Computed values

| compound | space group | theory | computed excess of the optical onset over the energy gap [eV] | direct absorption edge (α = 10 μm⁻¹) [eV] | direct absorption coefficient at 589 nm [per μm] | limiting efficiency of a 0.5-micrometre-thick solar cell based on the direct absorption spectrum [%] |
|---|---|---|---|---|---|---|
| KBiSe2 | R-3m | r2SCAN+rVV10 shifted to the HSE06 gap | 0.53 | 2.49 | 0.085 | 13.5 |